First-principles data

Task: estimate the MACE-MPA-0 (machine-learned potential) result for CdMgZnSSe2 [Cc, no. 9] (ε_[010] = +0.75%, uniaxial).
Answer: ΔE vs. the undeformed cell 0.223 meV atom⁻¹ and uniaxial tensile stress (negative in compression) 0.370 GPa

Q: What does GGA-PBEsol give for MgCdPbZnSe4 [I-4, no. 82] (ε_[110] = -1%, uniaxial)?
A: The ΔE vs. the undeformed cell is 0.116 meV atom⁻¹ and the uniaxial tensile stress (negative in compression) is -0.133 GPa.

Q: What does r²SCAN give for ordered K0.4Li0.6I [C2/m, no. 12] (under +3.6% shear between [001] and [010])?
A: The ΔE vs. the undeformed cell is 1.050 meV atom⁻¹ and the σ_shear is 0.268 GPa.

Q: What does PET-OMat-S+D3(BJ) (machine-learned potential) give for CaSnO3 [Cmcm] (+2% uniaxial strain along [100], other dimensions held)?
A: The ΔE vs. the undeformed cell is 4.895 meV atom⁻¹ and the uniaxial tensile stress (negative in compression) is 6.213 GPa.

Task: estimate the GGA-PBEsol result for MgYAuGa [F-43m, no. 216] (ε_[110] = -1%, uniaxial).
Answer: ΔE vs. the undeformed cell 0.644 meV atom⁻¹ and uniaxial tensile stress (negative in compression) -0.959 GPa

Task: estimate the PET-MAD-S 1.6 (machine-learned potential) result for SrMgPtGe2 [I-4m2, no. 119] (under biaxial strain of +0.75% in the (001) plane).
Answer: ΔE vs. the undeformed cell 0.782 meV atom⁻¹ and ⟨σ_∥⟩ (tension positive) 0.800 GPa

Task: estimate the GGA-PBEsol result for GaAl4N5 [I4/m] (+0.5% uniaxial strain along [001]).
Answer: ΔE vs. the undeformed cell 0.201 meV atom⁻¹ and uniaxial tensile stress (negative in compression) 1.600 GPa

Q: What does PET-MAD-S 1.6 (machine-learned potential) give for CdZn3W4O16 [P2, no. 3] (under biaxial strain of -1% in the (100) plane)?
A: The ΔE vs. the undeformed cell is 1.469 meV atom⁻¹ and the ⟨σ_∥⟩ (tension positive) is -2.167 GPa.

Q: What does r2SCAN+D4 give for Ca3SiO [Imma, no. 74] (ε_[010] = -2.4%, uniaxial)?
A: The ΔE vs. the undeformed cell is 5.090 meV atom⁻¹ and the uniaxial tensile stress (negative in compression) is -3.365 GPa.

Task: estimate the SG4 result for Ca3SeC3 [P-6m2, no. 187] (ε_[0001] = -1.5%, uniaxial).
Answer: ΔE vs. the undeformed cell 1.710 meV atom⁻¹ and uniaxial tensile stress (negative in compression) -1.878 GPa

Q: What does optB88-vdW give for alpha-PbO [P4/nmm] (-1.5% biaxial strain in the (110) plane)?
A: The ΔE vs. the undeformed cell is 3.063 meV atom⁻¹ and the ⟨σ_∥⟩ (tension positive) is -1.370 GPa.

Task: estimate the rigid-ion Morse (force field) result for ordered Mg0.8Zn0.2O [I4/mmm, no. 139] (biaxially strained by +2.4% in the (001) plane, cell otherwise fixed).
Answer: ΔE vs. the undeformed cell 12.41 meV atom⁻¹ and ⟨σ_∥⟩ (tension positive) 8.136 GPa

Q: What does SevenNet-0 (machine-learned potential) give for Sr6Ag3AlSn2 [C2, no. 5] (ε_[001] = +1%, uniaxial)?
A: The ΔE vs. the undeformed cell is 0.330 meV atom⁻¹ and the uniaxial tensile stress (negative in compression) is 0.307 GPa.

Q: What does PET-OMat-S (machine-learned potential) give for TaPd2 [Immm, no. 71] (under biaxial strain of +1.2% in the (001) plane)?
A: The ΔE vs. the undeformed cell is 4.687 meV atom⁻¹ and the ⟨σ_∥⟩ (tension positive) is 3.822 GPa.

Q: What does DFT-LDA give for rock-salt lead selenide (under +4.5% shear between [110] and [001])?
A: The ΔE vs. the undeformed cell is 2.535 meV atom⁻¹ and the σ_shear is 0.729 GPa.

Task: estimate the SCAN+rVV10 result for SnSi6C [P-42m, no. 111] (under biaxial strain of +2.4% in the (001) plane).
Answer: ΔE vs. the undeformed cell 11.86 meV atom⁻¹ and ⟨σ_∥⟩ (tension positive) 3.966 GPa